DFT results

- C3GeSi2 (space group P63mc, no. 186), using the TiSi2C3 cell parameters: PBEsol electron band mass 0.45 m_e
- Ag2MnGeSe4 (space group I-42m): PBEsol (remark: not the ground state) density 6.628 g/cm^3, avg. NN distance r_NN 2.560 angstrom, lattice parameter a 7.273 angstrom, lattice parameter c 6.243 angstrom, avg. NN distance at the Se site (2 neighbors) 2.457 angstrom